First-principles data

Calculations on a sheet of Al2SeS in P3m1 (4 layers) with PBE+D3(BJ) yield a ⟨dNN⟩ of 2.382 Å, a thickness between the outermost atoms of 28.69 Å and an average interlayer spacing of 7.928 Å.
Calculations on the (001) surface of gamma-TiCu in P4/nmm (11.7 Å film) with DFT-PBEsol yield a ⟨dNN⟩ of 2.559 Å, a film thickness t from the outermost nuclear positions of 9.853 Å and a shortest interatomic contact of 2.524 Å.
With PBE+D3(BJ), we obtain for a sheet of BiSbTe3 in P2/m (1 layer) a ⟨dNN⟩ of 3.037 Å, a thickness between the outermost atoms of 7.535 Å, a unit-cell parameter a of 4.286 Å and a length of lattice vector b of 7.449 Å.
Calculations on a sheet of HfZrSe2Te2 in Pm (2 layers) with PBE+D3(BJ) yield a ⟨dNN⟩ of 2.736 Å, a thickness between the outermost atoms of 9.774 Å and an average interlayer spacing of 6.374 Å.
With DFT-PBEsol, we obtain for the (100) surface of LiZnPS4 in I-4 (5.7 Å film) a ⟨dNN⟩ of 2.110 Å, a film thickness t from the outermost nuclear positions of 5.512 Å and a shortest interatomic contact of 1.969 Å.
With DFT-PBE, we obtain for the (110) surface of SnPtSe4 in Imma (5.4 Å film) a ⟨dNN⟩ of 2.503 Å, a film thickness t from the outermost nuclear positions of 3.183 Å and a shortest interatomic contact of 2.455 Å.
Calculations on the (0 1 0) facet of orthorhombic PdNiSi2 in Pmn21 (5.4 Å thick) with DFT (r2SCAN) yield a ⟨dNN⟩ of 2.326 Å, a film thickness t from the outermost nuclear positions of 4.261 Å and a shortest interatomic contact of 2.268 Å.
Calculations on the (0 1 0) facet of monoclinic RbAgHfTe3 in P21/m (8.3 Å thick) with DFT-PBEsol yield a ⟨dNN⟩ of 2.857 Å, a film thickness t from the outermost nuclear positions of 7.540 Å and a shortest interatomic contact of 2.679 Å.
With DFT-PBEsol, we obtain for the (10-10) facet of trigonal WMoSi2 in P-3m1 (8.1 Å thick) a ⟨dNN⟩ of 2.456 Å, a film thickness t from the outermost nuclear positions of 7.045 Å and a shortest interatomic contact of 2.424 Å.
Calculations on a 2D sheet of monoclinic CuTe2Cl in P21/c (number of layers: 1) with PBE+D3(BJ) yield a ⟨dNN⟩ of 2.435 Å, a thickness between the outermost atoms of 2.905 Å, a unit-cell parameter a of 5.000 Å and a length of lattice vector b of 8.033 Å.
With DFT-PBE, we obtain for the (1 0 0) facet of monoclinic YSc5N6 in C2/m (20.6 Å thick) a ⟨dNN⟩ of 2.240 Å, a film thickness t from the outermost nuclear positions of 18.39 Å and a shortest interatomic contact of 2.190 Å.
Calculations on the (1 0 0) facet of monoclinic ZrTiGeSi3 in C2 (4.3 Å thick) with DFT-PBEsol yield a ⟨dNN⟩ of 2.492 Å, a film thickness t from the outermost nuclear positions of 2.422 Å and a shortest interatomic contact of 2.412 Å.
Calculations on the (0 0 1) facet of cubic thallium iodide in Fm-3m (14.2 Å thick) with DFT-PBE yield a ⟨dNN⟩ of 3.406 Å, a film thickness t from the outermost nuclear positions of 10.52 Å and a shortest interatomic contact of 3.388 Å.
Calculations on the (11-20) facet of rhombohedral Li4Cu2AgAl in R-3m (4.2 Å thick) with DFT-PBEsol yield a ⟨dNN⟩ of 2.516 Å, a film thickness t from the outermost nuclear positions of 3.425 Å and a shortest interatomic contact of 2.460 Å.
Calculations on the (0 0 1) facet of orthorhombic WMo2Si6 in Immm (19.2 Å thick) with DFT-PBEsol yield a ⟨dNN⟩ of 2.570 Å, a film thickness t from the outermost nuclear positions of 17.49 Å and a shortest interatomic contact of 2.503 Å.
With DFT-PBEsol, we obtain for the (0 0 1) facet of wolframite-type manganese tungstate (7.5 Å thick) a ⟨dNN⟩ of 1.861 Å, a film thickness t from the outermost nuclear positions of 6.812 Å and a shortest interatomic contact of 1.778 Å.
Calculations on the (1 1 0) facet of tetragonal HfWTe8 in P422 (9.3 Å thick) with DFT-PBE yield a ⟨dNN⟩ of 2.817 Å, a film thickness t from the outermost nuclear positions of 8.550 Å and a shortest interatomic contact of 2.756 Å.
With DFT-PBE, we obtain for the (1 0 0) facet of monoclinic TiWNi4 in C2/m (3.9 Å thick) a ⟨dNN⟩ of 2.577 Å, a film thickness t from the outermost nuclear positions of 2.696 Å and a shortest interatomic contact of 2.571 Å.
Calculations on the (0 0 1) facet of baddeleyite titanium dioxide (9.9 Å thick) with DFT-PBEsol yield a ⟨dNN⟩ of 1.835 Å, a film thickness t from the outermost nuclear positions of 9.373 Å and a shortest interatomic contact of 1.779 Å.
Calculations on the (0 0 1) facet of monoclinic MgPb in C2/m (5.4 Å thick) with DFT-PBE yield a ⟨dNN⟩ of 3.184 Å, a film thickness t from the outermost nuclear positions of 3.224 Å and a shortest interatomic contact of 3.184 Å.
With DFT-PBE, we obtain for the (1 0 0) facet of t-hafnium oxide (14.4 Å thick) a ⟨dNN⟩ of 2.044 Å, a film thickness t from the outermost nuclear positions of 13.16 Å and a shortest interatomic contact of 2.014 Å.
With DFT-PBE, we obtain for the (100) surface of Zn3O2S in Imm2 (7.0 Å film) a ⟨dNN⟩ of 1.993 Å, a film thickness t from the outermost nuclear positions of 6.197 Å and a shortest interatomic contact of 1.881 Å.
With DFT-PBEsol, we obtain for the (1 0 0) facet of tetragonal dimanganese arsenide in P4/nmm (8.9 Å thick) a ⟨dNN⟩ of 2.407 Å, a film thickness t from the outermost nuclear positions of 7.234 Å and a shortest interatomic contact of 2.380 Å.
With DFT-PBEsol, we obtain for the (0001) surface of alpha-Ga2O3 in R-3c (13.4 Å film) a ⟨dNN⟩ of 1.895 Å, a film thickness t from the outermost nuclear positions of 11.38 Å and a shortest interatomic contact of 1.779 Å.